{"formula": "Ti3AlC2", "sg": "P63/mmc", "experiment": "linear thermal expansion coefficient 9.2 10⁻⁶/K (average over a and c axes, high-temperature diffraction)", "xc": "r²SCAN", "absolute ratio of negative- to positive-Grüneisen mode contributions to thermal expansion at room temperature, calculated with r²SCAN [%]": 0.00, "α_V/3 at room temperature (r2SCAN, full QHA) [ppm/K]": 6.6}
{"formula": "Os2LuSi2", "sg": "I4/mmm", "xc": "r²SCAN", "absolute ratio of negative- to positive-Grüneisen mode contributions to thermal expansion at room temperature, calculated with r²SCAN [%]": 0.00, "α_V/3 at room temperature (r2SCAN, full QHA) [ppm/K]": 6.7, "mean thermal pressure coefficient over 300–1000 K (r2SCAN) [MPa/K]": 3.92}
{"formula": "In8NiMg2", "sg": "P4/mmm", "xc": "r²SCAN", "absolute ratio of negative- to positive-Grüneisen mode contributions to thermal expansion at room temperature, calculated with r²SCAN [%]": 0.00, "α_V/3 at room temperature (r2SCAN, full QHA) [ppm/K]": 35.3, "Eα² at room temperature (Young's modulus E, mean linear CTE α from r2SCAN) [J/(m³ K²)]": 25.5}
{"formula": "Cr4GeSe8", "sg": "F-43m", "xc": "r²SCAN", "absolute ratio of negative- to positive-Grüneisen mode contributions to thermal expansion at room temperature, calculated with r²SCAN [%]": 0.00, "α_V/3 at room temperature (r2SCAN, full QHA) [ppm/K]": 11.5}
{"formula": "fergusonite yttrium niobate", "sg": "C2/c", "xc": "r²SCAN", "absolute ratio of negative- to positive-Grüneisen mode contributions to thermal expansion at room temperature, calculated with r²SCAN [%]": 0.00, "α_V/3 at room temperature (r2SCAN, full QHA) [ppm/K]": 10.2, "mean thermal pressure coefficient over 300–1000 K (r2SCAN) [MPa/K]": 4.59}
{"formula": "Ba2HfO4", "sg": "I4/mmm", "xc": "r²SCAN", "absolute ratio of negative- to positive-Grüneisen mode contributions to thermal expansion at room temperature, calculated with r²SCAN [%]": 0.00, "α_V/3 at room temperature (r2SCAN, full QHA) [ppm/K]": 9.9, "maximum coefficient of linear thermal expansion in any direction at room temperature (r2SCAN) [ppm/K]": 12.1, "minimum principal CTE α_min at room temperature (r2SCAN) [ppm/K]": 8.0, "minimum axial CTE at room temperature (r2SCAN) [ppm/K]": 8.0, "range of linear CTE across the three axes (r2SCAN, 300 K) [ppm/K]": 4.08}
{"formula": "Co2Fe5", "sg": "R-3m", "xc": "r²SCAN", "absolute ratio of negative- to positive-Grüneisen mode contributions to thermal expansion at room temperature, calculated with r²SCAN [%]": 0.00, "α_V/3 at room temperature (r2SCAN, full QHA) [ppm/K]": 9.5, "mean linear CTE mismatch with 21 × 10⁻⁶/K at room temperature (r2SCAN) [ppm/K]": 11.8}
{"formula": "GaCoMn", "sg": "I4mm", "xc": "r²SCAN", "absolute ratio of negative- to positive-Grüneisen mode contributions to thermal expansion at room temperature, calculated with r²SCAN [%]": 0.00, "α_V/3 at room temperature (r2SCAN, full QHA) [ppm/K]": 13.0}